{"compound": "a-InGaZnO₄ at a low density of 4.75 g/cm³", "system": "Zn atom (bonded to 4 O at 1.89 to 2.15 Å), melt-quench model no. 1, without defects", "method": "r2SCAN meta-GGA", "remark": "such values missed their lab check; a learned potential made the glass", "QCC C_Q for Zn-67 [MHz]": 29.3, "ηQ": 0.89}